Computed values

Formula	Space group	Case	Theory	Remark	Result
wurtzite AlN with Li on 4.17% of the cation sites and Ta on 4.17% of the cation sites	-	stress-free, one quasi-random Al44Li2Ta2N48 cell	r2SCAN+rVV10	-	density 3.668 g/cm³; effective polar phonon frequency (perpendicular to c) 654 cm-1; effective polar phonon frequency (along c) 576 cm-1
wurtzite-structure Al0.67Sc0.33N containing 2.08 at.% magnesium and 2.08 at.% hafnium relative to total cations	-	stress-free, Al30Sc16HfMgN48 SQS supercell, one configuration	r2SCAN+rVV10	-	density 3.576 g/cm³; effective polar phonon frequency (perpendicular to c) 609 cm-1; effective polar phonon frequency (along c) 481 cm-1
solid La(diglyme)(hfac)3	-	molecular crystal, SG P21/c, 4 f.u./primitive cell, hypothetical packing from the Pr analog, disordered structure modeled as ordered	rev-vdW-DF2	-	density 1.959 g/cm³; lattice constant along the unique axis 15.484 Å
vacancy-compensated Al-doped Hf0.5Zr0.5O2 (monoclinic, P21/c) with 6.25% Al on cation sites and 1.56% vacancies on O sites	-	in-plane cell vectors of the polar phase's (001) plane scaled by +3% biaxial strain, own orientation of lowest energy, one special quasi-random Hf15Zr15Al2O63 cell	r2SCAN+rVV10	-	density 7.578 g/cm³; effective polar phonon frequency 340 cm-1
Si-doped t-ZrO2 (P42/nmc) at 12.5% of cation sites, with dopants filling successive neighbouring cation planes perpendicular to the polar-phase c axis	-	Zr28Si4O64 supercell, zero stress	r2SCAN+rVV10	the tetragonal cell is distorted, and is tetragonal only on average	density 5.801 g/cm³; effective polar phonon frequency 268 cm-1
solid Al2(C2H6NO)2(Et)4 (C2H6NO has SMILES NCC[O-])	-	molecular solid, P21/c, 2 f.u. per primitive cell	rev-vdW-DF2	-	density 1.166 g/cm³; lattice constant along the unique axis 9.836 Å; lowest optical phonon wavenumber at Γ 40 cm-1
polar orthorhombic (Pca21) Hf0.5Zr0.5O2 with Al on 6.25% of the cation sites and Ta on 6.25% of the cation sites	-	stress-free, one quasi-random Hf14Zr14Al2Ta2O64 cell	r2SCAN+rVV10	-	density 8.185 g/cm³; effective polar phonon frequency 305 cm-1
a-ScSi	-	structure obtained by quenching the liquid	GGA-PBEsol	a learned potential made the glass	density 3.31 g/cm³; volume change from the Cmcm crystal with as many atoms (uncertain by 0.5 points or more) 3.7 %
undoped tetragonal Hf0.5Zr0.5O2 (P42/nmc) with charge-uncompensated vacancies on 3.12% of O sites	-	in-plane cell vectors of the polar phase's (001) plane scaled by 0% biaxial strain, own orientation of lowest energy, one special quasi-random Hf16Zr16O62 cell	r2SCAN+rVV10	-	density 8.240 g/cm³; effective polar phonon frequency 168 cm-1
wz-Al0.75Sc0.25N with Si and compensating vacancies on 6.25% and 2.08% of the cation lattice sites, respectively	-	(0001) film, equibiaxial strain -2%, one SQS realization, cell contents Al32Sc12Si3N48	r2SCAN+rVV10	-	density 3.423 g/cm³; effective polar phonon frequency (perpendicular to c) 635 cm-1; effective polar phonon frequency (along c) 540 cm-1
a-Mo50Al50	-	structure obtained by quenching the liquid	GGA-PBEsol	a learned potential made the glass	density 6.62 g/cm³
tetragonal Al4Ca	#139	randomly placed Ca atoms on Al sites, concentration 8% on the aluminum sublattice, 6.0 per 100 sites overall	GGA-PBEsol	the lattice partly rebuilt itself on relaxing	density 2.31 g/cm³; volume change from the perfect crystal with as many sites (uncertain by 0.5 points or more) 5.4 %
wurtzite Al0.75Sc0.25N with La on 8.33% of the cation sites	-	(0001) film at -2% biaxial strain, one quasi-random Al32Sc12La4N48 cell	r2SCAN+rVV10	-	density 3.889 g/cm³; effective polar phonon frequency (perpendicular to c) 564 cm-1; effective polar phonon frequency (along c) 470 cm-1
t-HfO2:Nd (P42/nmc) with 6.25% Nd on the cation sublattice and 1.56% charge-compensating V_O on the O sublattice	-	stress-free, Hf30Nd2O63 SQS supercell, one configuration	r2SCAN+rVV10	the tetragonal cell is distorted, and is tetragonal only on average	density 10.292 g/cm³; effective polar phonon frequency 216 cm-1
vacancy-compensated Dy-doped Pca2₁ Hf0.5Zr0.5O2, Dy on 18.8% of cation sites and vacancies on 4.69% of O sites	-	stress-free, Hf13Zr13Dy6O61 SQS supercell, one configuration	r2SCAN+rVV10	the polar phase is strongly distorted; a more distorted form of the stress-free polar phase is lower	density 8.200 g/cm³; effective polar phonon frequency 264 cm-1
wurtzite-structure GaN containing 4.17 at.% beryllium and 4.17 at.% tin relative to total cations	-	stress-free, Ga44Be2Sn2N48 SQS supercell, one configuration	r2SCAN+rVV10	-	density 6.120 g/cm³; effective polar phonon frequency (perpendicular to c) 552 cm-1; effective polar phonon frequency (along c) 530 cm-1
vacancy-compensated Dy-doped ZrO2 (monoclinic, P21/c) with 18.8% Dy on cation sites and 4.69% vacancies on O sites	-	stress-free, Zr26Dy6O61 SQS supercell, one configuration	r2SCAN+rVV10	-	density 6.222 g/cm³; effective polar phonon frequency 334 cm-1
solid C14H42Si7 (SMILES C[Si](C)(C)[Si]1([Si](C)(C)C)[Si](C)(C)[Si](C)(C)[Si](C)(C)[Si]1(C)C)	-	crystal of discrete molecules, C2, 2 f.u. per primitive cell	rev-vdW-DF2	-	density 1.043 g/cm³; lattice constant along the unique axis 10.948 Å
solid Zr(C5H4tBu)2Cl2	-	molecular crystal, space group P21, 2 formula units per primitive cell, hypothetical packing copied from the Ti analogue	rev-vdW-DF2	-	density 1.506 g/cm³; lattice constant along the unique axis 12.834 Å
polar orthorhombic (Pca21) HfO2 with Zr on 25% of the cation sites, with the dopants filling adjacent cation planes in turn, normal to the polar phase's c axis	-	stress-free, Hf24Zr8O64 cell	r2SCAN+rVV10	-	density 9.410 g/cm³; effective polar phonon frequency 311 cm-1
wurtzite Zn0.67Mg0.33O with 8.33% Ca on the cation sublattice	-	stress-free, Zn28Mg16Ca4O48 SQS supercell, one configuration	r2SCAN+rVV10	-	density 4.507 g/cm³; effective polar phonon frequency (perpendicular to c) 437 cm-1; effective polar phonon frequency (along c) 389 cm-1
vacancy-compensated Ga-doped Hf0.5Zr0.5O2 (monoclinic, P21/c) with 6.25% Ga on cation sites and 1.56% vacancies on O sites	-	in-plane cell vectors of the polar phase's (001) plane scaled by -2% biaxial strain, own orientation of lowest energy, one special quasi-random Hf15Zr15Ga2O63 cell	r2SCAN+rVV10	-	density 8.039 g/cm³; effective polar phonon frequency 358 cm-1
a-Pd2Si	-	structure obtained by quenching the liquid	GGA-PBEsol	a learned potential made the glass	density 9.29 g/cm³; volume change from the P-62m crystal with as many atoms (uncertain by 0.5 points or more) 3.4 %
cubic iridium (Ir)	#225	randomly placed interstitial H atoms, 12.0 defects per 100 lattice sites	GGA-PBEsol	-	density 22.2 g/cm³; volume change from the perfect crystal with as many sites (uncertain by 0.5 points or more) 2.2 %
vacancy-compensated Lu-doped Pca2₁ Hf0.5Zr0.5O2, Lu on 6.25% of cation sites and vacancies on 1.56% of O sites	-	(111) film, equibiaxial strain 0%, one SQS realization, cell contents Hf15Zr15Lu2O63	r2SCAN+rVV10	-	density 8.304 g/cm³; effective polar phonon frequency 305 cm-1
wurtzite AlN with Mg on 25% of the cation sites and Ta on 12.5% of the cation sites	-	(0001) film at -3% biaxial strain, one quasi-random Al30Mg12Ta6N48 cell	r2SCAN+rVV10	-	density 4.526 g/cm³; effective polar phonon frequency (perpendicular to c) 639 cm-1; effective polar phonon frequency (along c) 582 cm-1
vacancy-compensated La-doped Hf0.5Zr0.5O2 (monoclinic, P21/c) with 18.8% La on cation sites and 4.69% vacancies on O sites	-	stress-free, Hf13Zr13La6O61 SQS supercell, one configuration	r2SCAN+rVV10	-	density 7.520 g/cm³; effective polar phonon frequency 303 cm-1
gadolinium and tantalum co-doped tetragonal-phase HfO2 (P42/nmc), at 12.5% and 12.5% of cation sites, respectively	-	stress-free, Hf24Gd4Ta4O64 SQS supercell, one configuration	r2SCAN+rVV10	the tetragonal cell is distorted, and is tetragonal only on average	density 10.260 g/cm³; effective polar phonon frequency 214 cm-1
solid Ni(hfac)2(thf)2	-	molecular solid, P42/mnm, 2 f.u. per primitive cell	rev-vdW-DF2	-	density 1.800 g/cm³; lattice constant a 8.542 Å; lattice constant c 15.601 Å
wurtzite AlN with Ca on 12.5% of the cation sites and Sn on 12.5% of the cation sites	-	stress-free, one quasi-random Al36Ca6Sn6N48 cell	r2SCAN+rVV10	-	density 3.847 g/cm³; effective polar phonon frequency (perpendicular to c) 583 cm-1; effective polar phonon frequency (along c) 533 cm-1
monoclinic P21/c HfO2 doped with 6.25% Ti on the cation sites	-	in-plane cell vectors of the polar phase's (001) plane scaled by -2% biaxial strain, own orientation of lowest energy, one special quasi-random Hf30Ti2O64 cell	r2SCAN+rVV10	-	density 10.186 g/cm³; effective polar phonon frequency 359 cm-1
Al3Zr	I4/mmm	antisite disorder, D023 structure, long-range order parameter 0.74, where 1 is ordered and 0 random	GGA-PBEsol	-	density 4.10 g/cm³; volume change from the perfect crystal with as many sites (uncertain by 0.5 points or more) 2.1 %